DFT results

IrAl2 (P-62m) by AM05 => formation energy from the elements -0.74 eV per atom
ordered InP0.8Sb0.2 (Cm, #8) by PBEsol+D3(BJ) (remark: doubtful: it includes the strain energy of another functional's geometry) => formation energy from the elements -0.09 eV per atom